Simulation summary

We ran DFT (r2SCAN) on ordered Na0.5Li0.5C (space group Imm2) and found that its E_mix (ref. LiC and NaC, both Immm) is 58.47 meV per atom. We ran DFT (PBE) on ordered Na0.75Li0.25C (space group Pmm2) (remark: doubtful: the cell and its end members may not have kept one structure) and found that its E_mix (ref. LiC and NaC, both Immm) is 36.80 meV per atom.